We ran GGA-PBEsol on the AlGaInN3 (1 0 0) surface in P21, No. 4 (9.8-Å-thick slab) and found that its ⟨dNN⟩ is 1.922 Å, its film thickness measured between the outermost atomic centers is 8.128 Å and its closest atom–atom distance is 1.840 Å.

We ran LDA on As incorporated on the Se sublattice in Pt2CsSe3 in R-3m, No. 166 (substituted fraction x = 1/12) and found that its lattice parameter a is 7.424 Å, its c-axis lattice parameter is 20.36 Å, its ⟨d⟩ from the doped site to its 3 NNs is 2.406 Å and its ΔV_atom/V_atom is 0.402 %.

When the neutral B vacancy (site 3 of 5) in B5NP4 in Cm, No. 8 (supercell of 30 atoms) is calculated with PBE+D3(BJ), the theoretical widest DOS gap near the Fermi level EF is 0.953 eV and the theoretical HOMO-LUMO gap is 0.000 eV.

When an ultrathin sheet of ordered MoSeS0.5Te0.5 is calculated with LDA, the E_vac − E_CBM is 3.95 eV.

When the rock-salt rubidium chloride (0 0 1) surface (16.4-Å-thick slab) is calculated with PET-OMAD-S (machine-learned potential), the surface energy is 0.11 J/m^2.

We ran EAM (force field) on Al in Fm-3m and found that its K0 is 78 GPa. In the lab, it shows a bulk modulus of 72 GPa (298 K).

We ran GGA-PBEsol on the neutral Si vacancy (site 2 of 2) in NiPdSi2 in Pmn21, No. 31 (32-atom supercell, referenced to the pure elements) and found that its defect formation energy is 1.22 eV.

When S incorporated on the P sublattice in Ni2LaP2 in I4/mmm, No. 139 (S doping level: 5.56%) is calculated with r²SCAN, the lattice parameter a is 3.939 Å, the c-axis lattice parameter is 10.16 Å, the ⟨d⟩ from the doped site to its 5 NNs is 2.494 Å and the ΔV_atom/V_atom is 2.132 %.

When ordered NaMgSb0.25P0.75 in Cm, No. 8 is calculated with HSE03, the theoretical energy band gap is 0.67 eV.

We ran PET-OMat-S (machine-learned potential) on ordered In0.6Ga0.2Al0.2Sb in R3m, No. 160 and found that its V/N is 33.9 Å³ per atom.

We ran PBE+D3(BJ) on the (11-20) surface of Al2NP in R-3m (7.8 Å film) and found that its density of states N(E) averaged over approximately EF ± 0.2 eV is 0.261 states/eV per atom.

We ran PBE+D3 on the (100) surface of AgO4I in I-42m (10.4 Å film) and found that its theoretical energy band gap is 0.55 eV. In the lab, bulk AgO4I (I41/a) shows a band gap of 1.69 eV (direct).